DFT results

Li₆NI₂F [Pmmn, No. 59]; r2SCAN shifted to the HSE06 gap; a-axis refractive index at 589 nm: 2.06; b-axis refractive index at 589 nm: 2.03; refractive index at 589 nm for light polarized along c: 2.08